Simulation summary

tetragonal Hf4MnPd3 (P4/mmm, No. 123) | r2SCAN | volume: 17 Å3/atom
trigonal InSSbSe2 (P3m1, No. 156) | PET-OMAD-S+D3(BJ) (machine-learned potential) | heat of formation: -0.4 eV/atom
cubic Co3W (Pm-3n, No. 223), spins antiparallel between neighbouring (111) planes | AM05 | total magnetic moment per atom: 0.0 μ_B/atom
tetragonal Co2CrNPd (P4/mmm, No. 123) | PBEsol | a-axis lattice constant: 3.754 Å | unit-cell edge length c: 3.785 Å | density: 9.036 g/cm^3 | average nearest-neighbour interatomic distance: 2.036 Å
tetragonal AlIn2N4Y (I4/mmm, No. 139) | MACE-MPA-0 (machine-learned potential) | single-crystal elastic constant C44: 113.7 GPa | VRH Poisson's ratio: 0.272 | polycrystalline P-wave velocity: 6.704 km/s | vt (polycrystal): 3.753 km/s | Debye temperature from elastic constants: 536.0 K
orthorhombic Cr5Nb6Ni (Immm, No. 71), uniaxially strained by -3.6% along [001] | MACE-MPA-0 (machine-learned potential) | energy relative to the unstrained structure: 7.355 meV atom⁻¹ | uniaxial stress (tension positive): -4.466 GPa
Cd3ZnS3Se (Amm2) | r2SCAN | hole effective mass mh* harmonically averaged over directions: 0.352 mₑ | median optical transition energy: 6.017 eV
tetragonal indium bismuthide (P4/nmm, No. 129), uniaxially strained by -2% along [110] | r2SCAN | mean ε_trans: 1.075 %
cubic molybdenum tribromide (Pm-3m, No. 221) | r²SCAN+SOC (remark: not the ground state; doubtful: the run may have ended in a false, metastable or unconverged electronic or spin state) | average DOS within approximately ±0.2 eV of the Fermi level: 1.397 states/eV per atom | maximum atom-resolved spin moment: 0.008 μ_B
triclinic AgAuS (P1, No. 1), P1 atomic arrangement with 62% mixed pairs | PET-OMat-S+D3(BJ) (machine-learned potential) | heat of formation: 0.0 eV/atom
Co2AlGa2 (P-3m1) | PBEsol | heat of formation: -0.4 eV/atom
Ag4SnBi (F-43m) | TM | volume: 20 Å3/atom